DFT results

[rev-vdW-DF2] CoO8I2 (R-3, No. 148), nanosheet, thickness of 2 layers: net magnetization = 0.05 Bohr magnetons per atom
[DFT (PBE)] TiRuO4 (Cmmm), (010) surface, 10.0 Å film: net magnetization = 0.25 Bohr magnetons per atom
[DFT (PBE)] Co, (0001)-oriented film, slab thickness of about 14 Å: net magnetization = 1.60 Bohr magnetons per atom
[r2SCAN+rVV10] Fe3CoPdNi(010) (Amm2, No. 38), film thickness 3.6 Å: net magnetization = 2.03 Bohr magnetons per atom
[DFT (PBE)] NbMnGe4(100) (C2/m, No. 12), film thickness 8.4 Å: net magnetization = 0.37 Bohr magnetons per atom
[DFT (LDA)] Heusler MnNi2Al(110), film thickness 8.1 Å: net magnetization = 0.99 Bohr magnetons per atom
[PW91] Cr2Br5Cl, nanosheet: net magnetization = 0.75 Bohr magnetons per atom
[DFT (LDA)] Mn3Sn (P63/mmc), (0001) surface, 6.5 Å film: net magnetization = 2.59 Bohr magnetons per atom
[DFT (LDA)] Fe3Ge (Pm-3m), (111) surface, 10.5 Å film: net magnetization = 1.73 Bohr magnetons per atom
[DFT (PBE)] BaNbMnAs2(100) (I-4m2, No. 119), film thickness 8.0 Å: net magnetization = 0.36 Bohr magnetons per atom
[DFT (PBEsol)] FeCoNi (C2/m), (100) surface, 6.0 Å film: net magnetization = 1.68 Bohr magnetons per atom
[DFT (PBEsol)] MgFe2O3, (001)-oriented film, around 13 angstroms thick, outermost iron swapped out for nickel (remark: doubtful): net magnetization = 0.94 Bohr magnetons per atom
[revPBE] alpha-Sr2VO4 (I4/mmm, No. 139): net magnetization = 0.13 Bohr magnetons per atom
[DFT (LDA)] IrMn(110) (P4/mmm, No. 123), film thickness 9.2 Å (remark: doubtful): net magnetization = 0.98 Bohr magnetons per atom
[DFT (r2SCAN)] L12 PtNi3(111), film thickness 10.6 Å: net magnetization = 0.78 Bohr magnetons per atom
[DFT (PBE)] Li2CrO3(001) (C2/c, No. 15), film thickness 9.3 Å: net magnetization = 0.33 Bohr magnetons per atom
[DFT (PBE)] rock salt MnO(110) (Fm-3m, No. 225), film thickness 4.7 Å (remark: not the ground state): net magnetization = 2.31 Bohr magnetons per atom
[RPBE] MnP, (001)-oriented film, around 9 angstroms thick, outermost phosphorus swapped out for arsenic: net magnetization = 0.96 Bohr magnetons per atom
[DFT (PBE)] CoCu (P-6m2, No. 187): net magnetization = 0.77 Bohr magnetons per atom
[DFT (PBEsol)] CuC2N2S2 (P-1, No. 2) (remark: not the ground state; doubtful: the run may have ended in a false, metastable or unconverged electronic or spin state): net magnetization = 0.00 Bohr magnetons per atom
[RPBE] Fe2AsPTe6, nanosheet: net magnetization = 0.01 Bohr magnetons per atom
[revPBE] FeRh, (110)-oriented film, slab thickness of about 10 Å: net magnetization = 2.11 Bohr magnetons per atom
[rev-vdW-DF2] AgCrP2Se6 (C2, No. 5): net magnetization = 0.30 Bohr magnetons per atom
[DFT (r2SCAN)] alpha-Fe: net magnetization = 2.65 Bohr magnetons per atom; vs experimental value: saturation moment per atom 2.2 μB (bcc)